DFT results

TaRh (Pmma), (100) face, slab thickness = 13.6 Å by r2SCAN+rVV10 => density of states within about 0.2 eV of the Fermi energy 0.622 states/eV per atom
Sr2PdAg (P4/mmm), (110) face, slab thickness = 5.3 Å by HISS (remark: doubtful) => density of states within about 0.2 eV of the Fermi energy 0.420 states/eV per atom
Ti2Pt2In, (100)-oriented film, approximately 7 Å thick, indexed in the unit cell of the ordered structure by DFT (PBEsol) => density of states within about 0.2 eV of the Fermi energy 1.103 states/eV per atom
Ta11W (Cmmm), (010) surface, 20.8 Å film by r2SCAN meta-GGA => density of states within about 0.2 eV of the Fermi energy 1.138 states/eV per atom
Al2C (P-3m1), (11-20) surface, 6.2 Å film by DFT (PBEsol) => density of states within about 0.2 eV of the Fermi energy 0.216 states/eV per atom
V3Mo (Fm-3m), (110) face, slab thickness = 8.5 Å by DFT (PBEsol) => density of states within about 0.2 eV of the Fermi energy 1.212 states/eV per atom
Y4PdNi (C2/c), (001) face, slab thickness = 10.2 Å by AM05 => density of states within about 0.2 eV of the Fermi energy 1.191 states/eV per atom
ZrWSi, (001) film, about 8 Å thick (on the ordered crystal's own axes), with Ta for the outermost Zr by HSE06 hybrid DFT => density of states within about 0.2 eV of the Fermi energy 0.426 states/eV per atom